ωB97M-V/SMD//B3LYP-D4 gives the second intermediate in the aqueous cleavage of the Si-O bond of SiH2(OSiH3)-OSiH3 (a cluster model of hydrogen silsesquioxane) by H3PO4 (3 further explicit waters, etchant at 1 mol/L, associative path; at this point: adduct) a Si–O(leaving group) Wiberg bond index of 0.15, a partial charge on the central Si from IAO population analysis of 1.36 e and an IAO charge q(O) of the leaving atom of -0.88 e.